DFT results

A full inhibitor layer of butanethiol (bound by BuSH + NH2* → C4H9S* + NH3) on amorphous Si3N4 with 4.3 NH2 and 4.3 NH per nm² (1.16 nm² cell, 2.6 molecules per nm²) was studied in r2SCAN+rVV10 (remark: one patch of a glass that a learned potential made; the slab has a lower form; this layer may not form), where its mean length of the S-Si bonds to the surface equals 2.16 Å, its mean Bader charge of a molecule's largest adsorbed fragment equals -0.72 e and its change in the cell's dipole moment from the uninhibited surface (positive if its positive end points outward) equals -0.31 e Å.